Simulation summary

Formula, Symmetry, System, Method, Mean density of states in a window of roughly ±0.2 eV centred on EF [states/eV per atom]
MgAl2CGe, "P3m1, No. 156", at 3 GPa, BLYP, 0.153